Computed values

At the PET-OMat-S (machine-learned potential) level, SnSi5C6 [C2] (at 10 GPa) shows a cell volume per atom of 10.8 Å3/atom.